Simulation summary

crystal	space group	functional	result
tetragonal CuPTa4	P4/mcc, #124	r2SCAN meta-GGA	average QTAIM charge of Ta 0.69 e; average QTAIM charge of Cu -1.19 e; average QTAIM charge of P -1.55 e
monoclinic AuInSr3	C2/m, #12	r2SCAN meta-GGA	average QTAIM charge of Sr 1.18 e; average QTAIM charge of Au -1.72 e; average QTAIM charge of In -1.81 e
tetragonal GaMg	I41/a, #88	r2SCAN meta-GGA	average QTAIM charge of Mg 1.51 e; average QTAIM charge of Ga -1.51 e
NiRh2Se2	Ibam	r2SCAN meta-GGA	average QTAIM charge of Ni 0.23 e; average QTAIM charge of Rh 0.10 e; average QTAIM charge of Se -0.22 e
monoclinic Cl8Rb2Sn3	C2/m, #12	r2SCAN+rVV10	average QTAIM charge of Rb 0.88 e; average QTAIM charge of Sn 1.32 e; average QTAIM charge of Cl -0.71 e
alpha-CK2O3	-	r2SCAN meta-GGA	average QTAIM charge of K 0.87 e; average QTAIM charge of C 2.32 e; average QTAIM charge of O -1.35 e
wurtz-kesterite Li2S4SnZn	-	r2SCAN meta-GGA	average QTAIM charge of Li 0.89 e; average QTAIM charge of Zn 0.97 e; average QTAIM charge of Sn 1.63 e; average QTAIM charge of S -1.09 e
monoclinic InMgSn	P2/m, #10	r2SCAN meta-GGA	average QTAIM charge of Mg 1.44 e; average QTAIM charge of In -0.55 e; average QTAIM charge of Sn -0.89 e
Ta14W	P42/mnm	r2SCAN meta-GGA	average QTAIM charge of Ta 0.09 e; average QTAIM charge of W -1.31 e
monoclinic LaNi2Y3	C2/m, #12	r2SCAN meta-GGA	average QTAIM charge of La 0.75 e; average QTAIM charge of Y 0.80 e; average QTAIM charge of Ni -1.58 e
hexagonal SSb3Ti5	P63/mcm, #193	r2SCAN meta-GGA	average QTAIM charge of Ti 1.19 e; average QTAIM charge of Sb -1.49 e; average QTAIM charge of S -1.46 e
tetragonal AuCa2In8	P4/mmm, #123	r2SCAN meta-GGA	average QTAIM charge of Ca 1.30 e; average QTAIM charge of Au -1.10 e; average QTAIM charge of In -0.19 e
Na3CuSb3	C2/m	r2SCAN+rVV10	average QTAIM charge of Na 0.82 e; average QTAIM charge of Cu -0.14 e; average QTAIM charge of Sb -0.78 e
tetragonal B2MgRh5Ti2	P4/mbm, #127	r2SCAN meta-GGA	average QTAIM charge of Mg 1.58 e; average QTAIM charge of Ti 1.54 e; average QTAIM charge of Rh -0.92 e; average QTAIM charge of B -0.03 e
cubic Fe4NiZr	F-43m, #216	r2SCAN meta-GGA	average QTAIM charge of Zr 1.54 e; average QTAIM charge of Fe -0.30 e; average QTAIM charge of Ni -0.36 e
rhombohedral AgBr6K2Ru	R-3m, #166	r2SCAN+rVV10	average QTAIM charge of K 0.89 e; average QTAIM charge of Ag 0.56 e; average QTAIM charge of Ru 0.91 e; average QTAIM charge of Br -0.54 e